First-principles data

At the DFT (r2SCAN) level, CuAuTeSe3 in P21/m shows a mean Cu Bader volume of 15.5 Å³, a mean Au Bader volume of 23.1 Å³, a mean Te Bader volume of 30.3 Å³ and a mean Se Bader volume of 26.0 Å³. At the DFT (r2SCAN) level, Pd13Te3 in Fd-3m shows a mean Pd Bader volume of 16.0 Å³ and a mean Te Bader volume of 17.8 Å³. According to DFT (r2SCAN), Zr2AuZn6 in P-3m1 has a mean Zr Bader volume of 16.4 Å³, a mean Au Bader volume of 22.1 Å³ and a mean Zn Bader volume of 15.3 Å³. At the DFT (r2SCAN) level, Ce3CuGeS7 in P63 shows a mean Ce Bader volume of 20.0 Å³, a mean Cu Bader volume of 13.1 Å³, a mean Ge Bader volume of 12.1 Å³ and a mean S Bader volume of 26.1 Å³. At the DFT (r2SCAN) level, Fe3Co5 in C2 shows a mean Fe Bader volume of 10.9 Å³ and a mean Co Bader volume of 11.5 Å³. According to DFT (r2SCAN), Co5Ni2Pt in Pmmn has a mean Co Bader volume of 10.5 Å³, a mean Ni Bader volume of 10.6 Å³ and a mean Pt Bader volume of 16.6 Å³. According to DFT (r2SCAN), Ti2AuSi2 in P4/mbm has a mean Ti Bader volume of 10.3 Å³, a mean Au Bader volume of 22.3 Å³ and a mean Si Bader volume of 16.2 Å³. According to r²SCAN+U, NaTi3F10 in Fdd2 has a mean Na Bader volume of 9.2 Å³, a mean Ti Bader volume of 8.1 Å³ and a mean F Bader volume of 16.6 Å³. According to DFT (r2SCAN), Sc5RhGa4 in P4/mmm has a mean Sc Bader volume of 11.7 Å³, a mean Rh Bader volume of 24.8 Å³ and a mean Ga Bader volume of 24.7 Å³. At the DFT (r2SCAN) level, VO2F in P1 shows a mean V Bader volume of 6.4 Å³, a mean O Bader volume of 14.2 Å³ and a mean F Bader volume of 13.3 Å³. According to DFT (r2SCAN), Zr4Fe2N in Fd-3m has a mean Zr Bader volume of 15.7 Å³, a mean Fe Bader volume of 20.0 Å³ and a mean N Bader volume of 12.3 Å³. At the r²SCAN+U+rVV10 level, Ag3MoCl7 in Cm shows a mean Ag Bader volume of 21.0 Å³, a mean Mo Bader volume of 12.8 Å³ and a mean Cl Bader volume of 27.5 Å³.